Simulation summary

crystal	case	method	remark	log10 of the Eyring rate per bond in s⁻¹ (80 °C, 1 mol/L of etchant)
the aqueous cleavage of the Ge-N bond of Ge(OH)3-NH2 (a cluster model of the oxidised surface of a nitride of Ge) by OH⁻	3 further explicit waters, etchant at 1 mol/L, associative path	PBE0-D3(BJ)/SMD//B3LYP-D4	this method missed its lab check; the change with temperature is unreliable	7.1
the aqueous oxidation of the Si-Si bond of Si(SiH3)2F-SiH3 (a cluster model of silicon) by peracetic acid	3 further explicit waters, etchant at 1 mol/L, multistep oxidation	ωB97M-V/C-PCM//B3LYP-D4	this method missed its lab check; the change with temperature is unreliable	-2.8